DFT results

[RPBE-D3//r2SCAN+rVV10] CO adsorbed on dried amorphous SiO2, with strained, exposed Si and 1.4 free OH per nm², coverage 0.69 per nm², intact (remark: the same calculation in r2SCAN+rVV10 missed its lab check; one small patch, and a learned potential made the glass; the surface is metastable, as it has a lower form; at best metastable, as a reacted form is lower in r2SCAN+rVV10): E_ads (negative for stable adsorption) = -0.24 eV
[ωB97M-V//ωB97X-D3(BJ)] gaseous GeH4, name: germane: H 1s component of the MO emptied upon vertical ionization = 58 %, Ge 4p component of the MO emptied upon vertical ionization = 38 %, fraction of the vertically ionized orbital outside the occupied free-atom shells = 4 %, rms radius of the hole orbital for vertical ionization = 1.6 Å
[rev-vdW-DF2 with spin-orbit coupling] 6-layer WS2 with AbA BcB CaC AbA BcB CaC stacking, sites lettered from the bottom, anions in capitals (remark: not checked against measurements): site-averaged electrostatic potential difference φ_2 − φ_1 (layers indexed bottom to top) = -51.7 mV, site-averaged electrostatic potential difference φ_3 − φ_2 (layers indexed bottom to top) = -60.6 mV, site-averaged electrostatic potential difference φ_4 − φ_3 (layers indexed bottom to top) = -60.7 mV, site-averaged electrostatic potential difference φ_5 − φ_4 (layers indexed bottom to top) = -60.7 mV, site-averaged electrostatic potential difference φ_6 − φ_5 (layers indexed bottom to top) = -68.4 mV
[ωB97M-V//ωB97X-D3(BJ)] gaseous Mo(NtBu)2H, name: bis(tert-butylimido)hydridomolybdenum (remark: a ground state's spin is unsure): contribution of molybdenum 4d atomic orbitals to the molecular orbital holding the excess electron in the relaxed anion = 60 %, contribution of nitrogen 2p atomic orbitals to the molecular orbital holding the excess electron in the relaxed anion = 31 %, excess-electron orbital weight outside the occupied free-atom shells (relaxed anion) = 6 %, RMS radius of the excess-electron orbital in the relaxed anion = 1.7 Å
[ωB97M-V/C-PCM//B3LYP-D4] attack of H3PO4(aq) that breaks the Si–N bond of SiF3-NH2 (a cluster representing silicon nitride), 3 further explicit waters, etchant at 1 mol/L, an alternative to the lowest path found, associative path (remark: this method missed its lab check; rough, as a constrained structure stands in for a saddle; ωB97M-V's Si-N barriers are far below those from measured etch rates): Gibbs free energy barrier at 25 °C (largest rise from the reactants or any preceding minimum) = 84.5 kJ/mol
[transition-state theory on optB88-vdW//r2SCAN+rVV10] clean (111) surface of copper, reaction Hf(MeCp)2Me(OMe) → Hf(MeCp)2(OMe)* + Me* (Hf(MeCp)2Me(OMe) = methoxo(methyl)bis(methylcyclopentadienyl)hafnium) at a full inhibitor layer of acetic acid (bound by AcOH → C2H3O2* + ½ H2; 6.7 per nm²), 1.48 nm² cell, gas at 10 Pa (remark: not checked against measurements; a higher saddle may lie on the way; a lower path may exist; a product has no bond to the surface, and might desorb; an unconfirmed saddle; its electronic state is in doubt; the inhibitors move aside, over an unknown barrier; the product can fall back, so it assumes a further step that takes 1 s; with estimated vibrations): log10 of net reaction events per site per second at 150 °C, disregarding competing reactions = -26.3, log10 of net reaction events per site per second at 250 °C, disregarding competing reactions = -23.7, log10 of net reaction events per site per second at 350 °C, disregarding competing reactions = -22.3
[ωB97X-D3(BJ)] gaseous IrFCl2⁺, doublet, cation of: dichlorofluoroiridium (remark: a ground state's spin is unsure): harmonic frequency ω_1 (of 6 modes, lowest first) = 100 1/cm, harmonic frequency ω_2 (of 6 modes, lowest first) = 117 1/cm, harmonic frequency ω_3 (of 6 modes, lowest first) = 157 1/cm, harmonic frequency ω_4 (of 6 modes, lowest first) = 488 1/cm, harmonic frequency ω_5 (of 6 modes, lowest first) = 496 1/cm, harmonic frequency ω_6 (of 6 modes, lowest first) = 770 1/cm
[PBEsol + non-self-consistent spin-orbit coupling on rescaled r2SCAN geometries] Au (Fm-3m), free-standing 1.17 nm thick (110) film, 8 atomic layers, 300 K, current along [1-10] (remark: not checked against measurements): ballistic electrical conductance per unit width with a rigid -0.2 eV shift of the Fermi level = 14.3 G₀/nm, ballistic electrical conductance per unit width with a rigid -0.1 eV shift of the Fermi level = 14.2 G₀/nm, ballistic electrical conductance per unit width with a rigid +0.1 eV shift of the Fermi level = 14.2 G₀/nm, ballistic electrical conductance per unit width with a rigid +0.2 eV shift of the Fermi level = 14.6 G₀/nm
[r2SCAN meta-GGA] orthorhombic Si2N2O (Cmc2_1, #36), pair made of a vacancy on the nitrogen sublattice and hydrogen in an interstitial position (V_N–H_i), charge -2: Bader atomic charge at a single N site (distance to defect centre: 2.7 Å) = -2.32 e, Bader atomic charge at a single Si site (distance to defect centre: 2.8 Å) = 3.12 e, Bader atomic charge at a single N site (distance to defect centre: 3.0 Å) = -2.25 e, Bader atomic charge at a single O site (distance to defect centre: 3.1 Å) = -1.64 e, mean Bader charge per atom for 2 N atoms lying 3.3 Å from the defect center = -2.30 e, Bader atomic charge at a single O site (distance to defect centre: 3.3 Å) = -1.66 e
[r2SCAN + defect scattering theory] cubic Ta (Im-3m, #229), substitutional antimony impurity (Sb_Ta): specific residual resistivity (dilute limit) = 6.79 μΩ cm per at.%
[transition-state theory with Eckart tunneling on ωB97M-V//ωB97X-D3(BJ) (ωB97X-V for some structures)] ligand-exchange pathway from WOF4 + Si2H6 to WH(O)F3 + SiH3SiH2F in the gas phase (remark: not checked against measurements): decadic logarithm of the reaction rate constant in cm³ per molecule per second at 100 °C in the high-pressure limit = -25.2, decadic logarithm of the reaction rate constant in cm³ per molecule per second at 200 °C in the high-pressure limit = -22.8, decadic logarithm of the reaction rate constant in cm³ per molecule per second at 300 °C in the high-pressure limit = -21.3, decadic logarithm of the reaction rate constant in cm³ per molecule per second at 400 °C in the high-pressure limit = -20.2
[r2SCAN+rVV10] tellurium-doped tetragonal-phase Hf0.5Zr0.5O2 (P42/nmc), doping level 3.12% of cation sites, stress-free, one quasi-random Zr16Hf15TeO64 cell (remark: not checked against measurements): isotropic aggregate bulk modulus, (K_V + K_R)/2 = 182 GPa, G_VRH = 66 GPa